DFT results

When the cadmium gallium bismuth oxide Cd₂GaBiO₆ in R3, No. 146 is calculated with DFT (r2SCAN), the atomic volume is 12.3 A^3/atom.

We ran r2SCAN+rVV10 on YSiTe₃ in P3̄1m, No. 162 and found that its calculated energy gap is 1.15 eV.

When the tungsten gallium carbide W₃GaC₂ in P6₃/mmc, No. 194 is calculated with DFT (PBEsol), the atomic volume is 12.2 A^3/atom.

When the lead magnesium tin sulfide Pb₂MgSnS₄ in Pmm2, No. 25 is calculated with DFT (PBEsol), the reflectance R at λ = 589 nm is 45.99 %, the refractive index n (λ = 589 nm) is 4.463, the imaginary refractive index (589 nm) is 1.790, the refractive index n (λ = 193 nm) is 1.346 and the imaginary refractive index (193 nm) is 1.858.

We ran DFT (r2SCAN) on Nb8Al in C2/m and found that its calculated energy gap is 0.00 eV.

When Be3Cd3SeTe5 in P3m1 (on the lattice of Be3Zn3SeTe5) is calculated with hybrid DFT (HSE06), the calculated energy gap is 1.75 eV.

When Ti3Se4 in C2/m (+1.5% uniaxial strain along [001]) is calculated with DFT (PBEsol), the lattice parameter a is 13.32 angstrom, the lattice parameter b is 3.466 angstrom, the unit cell dimension c is 6.478 angstrom, the D_calc is 5.793 g/cm^3, the mean distance to the closest neighbouring atom is 2.540 angstrom and the shortest Ti–neighbor distance in the first coordination shell is 2.516 angstrom.

We ran SOGGA on RuPd5 in C2/m (+1.6% uniaxial strain along [100]) and found that its density of states within about 0.2 eV of the Fermi energy is 1.595 states/eV per atom, its E(ε) − E(0) is 2.648 meV per atom and its tension-positive uniaxial stress is 3.753 GPa.

When the Sr-Au-Sn compound Sr₂Au₆Sn in Fm3̄m, No. 225 is calculated with DFT (PBEsol), the density of states within about 0.2 eV of the Fermi energy is 0.355 states/eV per atom.

We ran DFT (PBEsol) on MnCoAl4O8 in F-43m (remark: not the ground state) and found that its atomic volume is 9.6 A^3/atom.

When GeTiO₃ in P4mm, No. 99 (at 4 GPa) is calculated with hybrid DFT (HSE06), the lattice parameter a is 3.712 angstrom, the unit cell dimension c is 4.359 angstrom, the D_calc is 4.659 g/cm^3, the mean distance to the closest neighbouring atom is 1.891 angstrom, the shortest Ti–neighbor distance in the first coordination shell is 1.687 angstrom and the maximum first-shell bond length around titanium is 1.687 angstrom.

When the cesium barium cadmium selenide Cs₂BaCd₂Se₄ in C2/m, No. 12 is calculated with DFT (r2SCAN), the bulk modulus K is 20 GPa.

When Al₄GaN₂As₃ in I4̄m2, No. 119 is calculated with MACE-MPA-0 (machine-learned potential) (remark: doubtful: it relaxed to a cell whose proportions differ from the given one's by over 8%), the lowest Γ-point phonon frequency excluding acoustic modes (imaginary reported as negative) is 65.95 cm-1.

We ran evGW0@r2SCAN on Y3NbO7 in Cmcm (+1.6% biaxial strain in the (001) plane) and found that its calculated energy gap is 5.04 eV.

When Al₂CoPd₂MnTi₂ in P4̄m2, No. 115 is calculated with DFT (LDA), the density of states within about 0.2 eV of the Fermi energy is 0.626 states/eV per atom.

We ran r2SCAN+rVV10 on the lead bismuth sulfide PbBi₂S₄ in R3̄m, No. 166 (-3% biaxial strain in the (0001) plane) and found that its strain perpendicular to the (0001) plane is 3.183 %.